Simulation summary

Q: What does r2SCAN give for cubic Ti<sub>3</sub>In (Pm-3m, #221)?
A: The mass per unit volume is 5.74 g/cm^3, the energy relative to competing phases is -25 meV per atom, the energy of cohesion is 4.31 eV per atom and the electronic density of states at the Fermi level N(E<sub>F</sub>) is 0.58 per eV per atom.

Q: What does r2SCAN give for orthorhombic barium chloroiodide (Pnma, #62)?
A: The mass per unit volume is 4.71 g/cm^3, the energy relative to competing phases is -39 meV per atom and the energy of cohesion is 4.10 eV per atom.
Measurements on BaICl (Pnma) find a density of 4.6 g/cm³ (Eu-doped).

Task: estimate the r2SCAN result for LiAlB2O5 (C2/c).
Answer: mass per unit volume 2.23 g/cm^3, energy relative to competing phases 18 meV per atom and energy of cohesion 6.30 eV per atom
In the lab, it shows a density of 2.229 g/cm³ (X-ray density, powder XRD).

Q: What does r²SCAN+rVV10 give for trigonal PdPtTe<sub>2</sub> (P-3m1, #164)?
A: The mass per unit volume is 10.72 g/cm^3, the energy relative to competing phases is 110 meV per atom, the energy of cohesion is 4.18 eV per atom and the electronic density of states at the Fermi level N(E<sub>F</sub>) is 0.49 per eV per atom.

Q: What does r2SCAN give for monoclinic Mg<sub>3</sub>B<sub>10</sub> (C2/m, #12)?
A: The mass per unit volume is 2.42 g/cm^3, the energy of cohesion is 5.12 eV per atom and the electronic density of states at the Fermi level N(E<sub>F</sub>) is 0.112 per eV per atom.

Task: estimate the r²SCAN+rVV10 result for C15 LaPt<sub>2</sub>.
Answer: mass per unit volume 14.88 g/cm^3, energy relative to competing phases -10 meV per atom, energy of cohesion 6.64 eV per atom and electronic density of states at the Fermi level N(E<sub>F</sub>) 0.31 per eV per atom

Q: What does r2SCAN give for Sn2O3 (R-3)?
A: The mass per unit volume is 5.34 g/cm^3 and the energy of cohesion is 4.63 eV per atom.

Q: What does r2SCAN give for tetragonal NiGa<sub>5</sub> (I4/mcm, #140)?
A: The mass per unit volume is 7.16 g/cm^3, the energy of cohesion is 3.29 eV per atom and the electronic density of states at the Fermi level N(E<sub>F</sub>) is 0.21 per eV per atom.

Task: estimate the r2SCAN result for rhombohedral BaPH (R3m, #160).
Answer: mass per unit volume 3.76 g/cm^3, energy relative to competing phases -70 meV per atom and energy of cohesion 3.50 eV per atom

Q: What does r²SCAN+rVV10 give for tetragonal TlYO (P4/nmm, #129)?
A: The mass per unit volume is 8.40 g/cm^3, the energy relative to competing phases is 12 meV per atom, the energy of cohesion is 5.50 eV per atom and the electronic density of states at the Fermi level N(E<sub>F</sub>) is 0.32 per eV per atom.

Q: What does r²SCAN+rVV10 give for BiSbO3 (P21/c)?
A: The mass per unit volume is 7.81 g/cm^3, the energy relative to competing phases is 49 meV per atom and the energy of cohesion is 4.17 eV per atom.

Task: estimate the r2SCAN result for hexagonal CaTiN<sub>2</sub> (P6<sub>3</sub>/mmc, #194).
Answer: mass per unit volume 4.20 g/cm^3 and energy of cohesion 5.67 eV per atom

Q: What does r²SCAN+rVV10 give for monoclinic K<sub>3</sub>Al<sub>2</sub>As<sub>3</sub> (P2<sub>1</sub>/m, #11)?
A: The mass per unit volume is 3.02 g/cm^3, the energy relative to competing phases is -71 meV per atom and the energy of cohesion is 3.15 eV per atom.

Task: estimate the r2SCAN result for Th3Si2 (P4/mbm).
Answer: mass per unit volume 9.71 g/cm^3, energy relative to competing phases -53 meV per atom, energy of cohesion 6.11 eV per atom and electronic density of states at the Fermi level N(E<sub>F</sub>) 0.81 per eV per atom
Measurements on Th3Si2 (P4/mbm) find a density of 9.8 g/cm³ (D5a, calculated from lattice constants, X-ray).

Q: What does PBEsol give for hexagonal Tb<sub>2</sub>PbC (P6<sub>3</sub>/mmc, #194)?
A: The mass per unit volume is 9.87 g/cm^3 and the electronic density of states at the Fermi level N(E<sub>F</sub>) is 0.52 per eV per atom.

Task: estimate the r2SCAN result for tetragonal LiTbCr<sub>2</sub>O<sub>8</sub> (P-4n2, #118).
Answer: mass per unit volume 3.78 g/cm^3 and energy relative to competing phases -4 meV per atom

Task: estimate the r2SCAN result for HgInBSe4 (I-4).
Answer: mass per unit volume 5.89 g/cm^3, energy relative to competing phases 34 meV per atom and energy of cohesion 3.11 eV per atom

Q: What does r2SCAN give for CaSc2S4 (C2/m)?
A: The mass per unit volume is 2.68 g/cm^3, the energy relative to competing phases is 34 meV per atom and the energy of cohesion is 5.38 eV per atom.

Task: estimate the r2SCAN result for orthorhombic K<sub>3</sub>TlO<sub>2</sub> (Imm2, #44).
Answer: mass per unit volume 3.95 g/cm^3, energy relative to competing phases -22 meV per atom and energy of cohesion 2.88 eV per atom

Q: What does r2SCAN give for hexagonal ZrRuGe (P-62m, #189)?
A: The mass per unit volume is 8.87 g/cm^3, the energy relative to competing phases is 17 meV per atom, the energy of cohesion is 6.13 eV per atom and the electronic density of states at the Fermi level N(E<sub>F</sub>) is 0.42 per eV per atom.

Q: What does r2SCAN give for Zr2CSe MAX phase (P63/mmc)?
A: The mass per unit volume is 6.88 g/cm^3, the energy relative to competing phases is -112 meV per atom, the energy of cohesion is 6.77 eV per atom and the electronic density of states at the Fermi level N(E<sub>F</sub>) is 0.17 per eV per atom.

Task: estimate the r2SCAN result for Al2Ge2Nd (P-3m1).
Answer: mass per unit volume 5.27 g/cm^3, energy relative to competing phases -63 meV per atom and electronic density of states at the Fermi level N(E<sub>F</sub>) 0.33 per eV per atom

Q: What does r2SCAN give for rhombohedral Sr<sub>2</sub>Pd<sub>3</sub>Pt (R-3m, #166)?
A: The mass per unit volume is 9.49 g/cm^3, the energy relative to competing phases is -2 meV per atom, the energy of cohesion is 4.33 eV per atom and the electronic density of states at the Fermi level N(E<sub>F</sub>) is 0.48 per eV per atom.

Task: estimate the r2SCAN result for orthorhombic Sn<sub>3</sub>SeS<sub>2</sub> (Pnma, #62).
Answer: mass per unit volume 5.21 g/cm^3, energy relative to competing phases 3 meV per atom and energy of cohesion 3.51 eV per atom

Q: What does r2SCAN give for hexagonal LaGaAl (P-6m2, #187)?
A: The mass per unit volume is 5.28 g/cm^3, the energy relative to competing phases is -7 meV per atom, the energy of cohesion is 4.15 eV per atom and the electronic density of states at the Fermi level N(E<sub>F</sub>) is 0.50 per eV per atom.

Q: What does r²SCAN+rVV10 give for Be2C6N6Os (P-3m1)?
A: The mass per unit volume is 2.36 g/cm^3, the energy relative to competing phases is 227 meV per atom and the energy of cohesion is 6.22 eV per atom.

Q: What does r2SCAN give for AcPdAu (P63/mmc)?
A: The mass per unit volume is 11.57 g/cm^3, the energy relative to competing phases is -8 meV per atom, the energy of cohesion is 4.57 eV per atom and the electronic density of states at the Fermi level N(E<sub>F</sub>) is 0.51 per eV per atom.

Task: estimate the r2SCAN result for La3InC (Pm-3m).
Answer: mass per unit volume 6.23 g/cm^3, energy relative to competing phases 5 meV per atom, energy of cohesion 4.82 eV per atom and electronic density of states at the Fermi level N(E<sub>F</sub>) 0.55 per eV per atom

Q: What does r2SCAN give for tetragonal LaBiSe (P4/nmm, #129)?
A: The mass per unit volume is 7.93 g/cm^3, the energy relative to competing phases is -61 meV per atom, the energy of cohesion is 4.57 eV per atom and the electronic density of states at the Fermi level N(E<sub>F</sub>) is 0.08 per eV per atom.

Q: What does r2SCAN give for CsLa(CN2)2 (R-3m)?
A: The mass per unit volume is 3.66 g/cm^3, the energy relative to competing phases is 77 meV per atom and the energy of cohesion is 5.61 eV per atom.

Q: What does r²SCAN+rVV10 give for tetragonal Ba<sub>2</sub>NbO<sub>2</sub>F<sub>4</sub> (I4/mmm, #139)?
A: The mass per unit volume is 5.93 g/cm^3, the energy relative to competing phases is 57 meV per atom, the energy of cohesion is 5.98 eV per atom and the electronic density of states at the Fermi level N(E<sub>F</sub>) is 0.10 per eV per atom.

Task: estimate the r2SCAN result for orthorhombic LiAl<sub>2</sub>B<sub>4</sub> (Immm, #71).
Answer: mass per unit volume 2.66 g/cm^3, energy of cohesion 4.97 eV per atom and electronic density of states at the Fermi level N(E<sub>F</sub>) 0.117 per eV per atom